Task: estimate the r2SCAN result for Ba2Pd6GaGe [C2/m].
Answer: shortest Pd–Ge bond length 2.48 Å, shortest Pd–Ga bond length 2.53 Å and shortest Ba–Pd bond length 3.19 Å

Task: estimate the r2SCAN result for intermetallic Mg3Rh2Ga [Fd-3m].
Answer: absorption cross section per unit volume of a small sphere in water from 400 to 700 nm 17 μm²/μm³ and absorption cross section per unit volume of a small sphere in water from 700 to 1350 nm 4.9 μm²/μm³

Q: What does r2SCAN give for the palladium bismuth telluride Pd3BiTe [P2/m]?
A: The Te 5s orbital occupancy per atom is 1.8, the band center ε_5s − EF of occupied Te states is -11.88 eV, the Te 5p orbital occupancy per atom is 4.1 and the band center ε_5p − EF of occupied Te states is -3.74 eV.

Task: estimate the r2SCAN result for CaLa2GeO6 [R-3].
Answer: K0 142 GPa

Q: What does r2SCAN give for intermetallic ScPdAl3 [Pnma]?
A: The Re εr at 633 nm wavelength is -1.0 and the imaginary permittivity ε″ at 633 nm is 19.

Q: What does r2SCAN give for the lithium samarium germanide LiSmGe [P-62m]?
A: The K0 is 61 GPa.

Task: estimate the r²SCAN+rVV10 result for SnGeS2 [P21/m].
Answer: stiffness matrix element C11 37.4 GPa, stiffness matrix element C12 36.5 GPa, stiffness matrix element C13 12.8 GPa, stiffness matrix element C22 89.9 GPa, stiffness matrix element C23 15.4 GPa and stiffness matrix element C33 49.3 GPa

Task: estimate the r2SCAN result for MgAg8Sn2 [Immm].
Answer: Fermi-level DOS projected onto Ag 4d orbitals (per eV per Ag atom) 0.046, Fermi-level DOS projected onto Sn 5s orbitals (per eV per Sn atom) 0.082 and Fermi-level DOS projected onto Sn 5p orbitals (per eV per Sn atom) 0.64